Calculated properties

* Zn6SeS2Te3 [P31m], (0001)-plane biaxial strain: +1.6%, cell clamped out of plane: GGA-PBEsol total energy per atom referenced to zero strain 5.049 meV atom⁻¹, average in-plane stress (σxx + σyy)/2 (tensile > 0) 2.038 GPa